Simulation summary

r2SCAN+U+rVV10 predicts that Ni$_2$(SeO$_3$)(SeO$_4$) (Cm, #8) has a number of 3d electrons per nickel atom in filled states of 8.2, an occupied Ni 3d band center relative to the valence band maximum of -2.40 eV, a number of 4p electrons per selenium atom in filled states of 1.7, an occupied Se 4p band center relative to the valence band maximum of -5.13 eV, a number of 2p electrons per oxygen atom in filled states of 4.9 and an occupied O 2p band center relative to the valence band maximum of -2.86 eV.